Cs2O2 (Immm), Cs vacancy | r2SCAN+rVV10 with HSE06 band edges (remark: further charges may be stable) | number of unpaired electrons per defect of charge 0: 1 | number of unpaired electrons per defect of charge -1: 0.00